First-principles data

Calculations on Cl adatoms on the Si-terminated (011) surface of MnP-type RhSi (axes b < a < c) (surface cell area 1.58 nm²) with rev-vdW-DF2 (remark: not checked against measurements) yield a mean formation energy per adsorbate (8.8 per nm², against Cl2(g)) of -1.83 eV and a mean formation energy per adsorbate (10.1 per nm², against Cl2(g)) of -1.77 eV. Calculations on perovskite CaTiO3 with 1 Mg for Ti and 2 La for Ca in 8 formula units (lowest arrangement found, stress-free, space group P1, pseudocubic axes a ≤ b ≤ c) with r2SCAN+rVV10 (remark: not checked against measurements; the perovskite cell's tilts and polarity may come from its cation order; functionals disagree on how polar it is; includes local shifts around the defects) yield a mean polar displacement of Ti along a of 0.006 Å, a mean polar displacement of Ti along b of 0.005 Å and a mean polar displacement of Ti along c of 0.049 Å. Calculations on a lone Ru adatom on the Si-alloyed Cu(100) surface, with Si in 25% of top-layer sites with transition-state theory on r2SCAN+rVV10 (remark: not checked against measurements; the adatom is metastable, as it's lower once it enters or rearranges the surface; functionals disagree on its spin; the added element's arrangement is assumed; the prefactor is assumed, and may be tenfold off) yield a rate per path of exchange with a surface atom (25 °C) of 3.7e+09 s⁻¹, a rate per path of exchange with a surface atom (100 °C) of 1.5e+10 s⁻¹, a rate per path of exchange with a surface atom (250 °C) of 7.6e+10 s⁻¹ and a rate per path of exchange with a surface atom (400 °C) of 1.9e+11 s⁻¹. With HSE06 on r2SCAN geometries, we obtain for an O atom (neighbours Ga at 1.81 Å (which has 4 O), In at 2.06 Å (5 O), In at 2.37 Å (6 O); 2.35 Å from the defect) at interstitial H (charge -1; as H on metal; nearest metals In at 1.8 Å, In at 2.0 Å, Ga at 2.8 Å, In at 3.0 Å and Ga at 3.1 Å) in amorphous In-Ga oxide (In:Ga = 3:1) (remark: such values missed their lab check; a learned potential made the glass; usually not the lowest form at this charge) a quadrupole coupling C_Q of ¹⁷O of 5.03 MHz and a field-gradient asymmetry η of 0.72. With HSE06 ΔSCF, we obtain for an N atom (bonded to 1 H at 1.03 Å, 2 Si at 1.90 to 1.91 Å and 1 Ga at 2.11 Å; 4.0 Å from the defect's centre; 1.4 Å into the amorphous Si3N4 from the interface at the Ga face (0001) of GaN) at a Ga dangling bond (backed by three N) (charge +1; 1.1 Å into the GaN from the interface at the Ga face (0001) of GaN) in a stack of GaN capped with Si$_{3}$N$_{4}$ on its polar surfaces (remark: atoms' shifts narrowly missed their lab check; one small model of the interface) a core-level N 1s binding-energy shift (relative to the same atom without the defect) of 0.49 eV. Calculations on ZrP (Fm-3m) (r2SCAN structure) with LAK + Boltzmann transport with a constant mean free path (remark: the same calculation in r2SCAN missed its lab check) yield an ordinary weak-field Hall coefficient at 295 K (negative if electron-like) of -1.87 ×10⁻¹⁰ m³/C. With r2SCAN + defect scattering theory, we obtain for a silicon vacancy in HfSi$_{2}$ (Cmcm) (Si 4c site with nearest-neighbor Si at 2.39 Å) (remark: not checked against measurements; may not be converged with the cell's size) a residual resistivity in the dilute limit (averaged over directions) of 30.9 μΩ cm per at.%, a residual resistivity in the dilute limit (along a) of 22.3 μΩ cm per at.%, a residual resistivity in the dilute limit (along b) of 51.8 μΩ cm per at.% and a residual resistivity in the dilute limit (along c) of 18.6 μΩ cm per at.%. With HSE06, we obtain for interstitial N next to interstitial O in diamond cubic Si (Fd-3m) (charge 0, spin 1/2, about Cs symmetry) (remark: this charge is never the stable one) a net spin on all the N atoms of 0.02 electrons, a net spin on all the O atoms of 0.01 electrons and a net spin on all the Si atoms of 0.97 electrons. Calculations on the sublimation Ga2(C2H6NO)2(Me)4(s) → Ga2(C2H6NO)2(Me)4(g) (C2H6NO has SMILES CN(C)[O-]) (molecular crystal, space group P21/c, 2 formula units per primitive cell) with r2SCAN+rVV10//rev-vdW-DF2 (remark: the same calculation in rev-vdW-DF2 missed its lab check on differences between like compounds) yield a static sublimation energy (no vibrations) of 109.9 kJ/mol and a sublimation enthalpy at 298 K of 104.9 kJ/mol. Calculations on an O atom (bonded to 2 In and 2 Zn at 2.00 to 2.21 Å) in amorphous In-Ga-Zn oxide (In:Ga:Zn = 4:2:3) (defect-free, quenched sample 1) with r2SCAN with semicore states (remark: such values missed their lab check; a learned potential made the glass) yield a quadrupole coupling C_Q of ¹⁷O of 2.79 MHz. Calculations on SiCl$_{3}$F adsorbate on the silicon-terminated (112) face of tetragonal-phase WSi$_{2}$ with rev-vdW-DF2 yield a F-Si bond length within the adsorbate of 1.59 Å and a Si-Cl bond length within the adsorbate of 2.03 Å. With r2SCAN + Landauer transport, we obtain for the Mo(110)/Cu(111) (bcc/fcc) contact with an interlayer of 2.6 O atoms per nm² (sequence from the lowest layer up, 11:14 near-coincidence of surface cells, strains within 1.7%, 4° rotation between one crystal's close-packed rows and the next's) (remark: this method missed its lab check on sharp joins of pure metals; an idealized interface) a specific resistance of 1.19 fΩ m², a mean electron reflection probability (incident from the lower Mo) of 58.2 %, a mean electron reflection probability (incident from the upper Cu) of 56.8 % and a Landauer conductance per area of 0.4818 ×10¹⁵ S/m². With DD-r2SCAN, we obtain for a nitrogen atom occupying an oxygen lattice site in monoclinic HfO$_{2}$ (P2$_{1}$/c) (O site in a shell of 3 Hf, mean radius 2.08 Å, charge states +1 and 0 with net moments of 0 μB and 1 μB respectively) (remark: one charge is never the lowest (negative U); a lower electronic state was found; the host also self-traps holes; such values missed their lab check) a vertical photoionization energy (hole release from charge +1) of 6.27 eV. With rev-vdW-DF2, we obtain for the surface reaction CHC(ads) + O(ads) → C2(ads) + OH(ads) on Mo(321) (remark: this method missed its lab check) an activation barrier from the separately adsorbed reactants of 1.53 eV. With ωB97M-V/SMD//B3LYP-D4 with no outer waters, we obtain for the aqueous ligand substitution [TiF$_{3}$(OH)(H$_{2}$O)$_{2}$] + HF → [TiF$_{4}$(H$_{2}$O)$_{2}$] + H$_{2}$O (remark: not checked against measurements, and ωB97M-V/SMD's mean absolute error on binding constants is 8.1 log units) a log10 of the equilibrium constant at 25 °C of 7.1 and a standard Gibbs energy of reaction at 25 °C of -40.6 kJ/mol. Calculations on Co(CO)$_{2}$* dissociation into Co(CO)* and CO* on Co(0001) with optB88-vdW//rev-vdW-DF2 (remark: the same calculation in rev-vdW-DF2 missed its lab check) yield an activation barrier from the adsorbed reactant of 0.29 eV.